At the r2SCAN+D3(BJ) level, a neutral S vacancy (site 3 of 3) in Ta4MoS3Se7 [R3m] (45-atom cell, from the pure elements) shows a defect formation enthalpy ΔH$_f$ of 3.26 eV.